Computed values

DFT-r2SCAN gives Ni replacing Cu at the coincident-site interface formed by Al-terminated θ-CuAl$_2$(001) and O-terminated α-quartz SiO$_2$(0001) (substituting on the most compressed Cu site, one solute atom per 1.08 nm², matched at 3:5 surface cells, rotated by 15°, SiO2 strained by 3.5% and -0.4%) (remark: not checked against measurements; an idealized interface, with no sites tried inside the SiO2; the partner has distorted) a segregation energy relative to a substitutional site in bulk CuAl$_2$ (negative = favorable segregation) of -0.22 eV.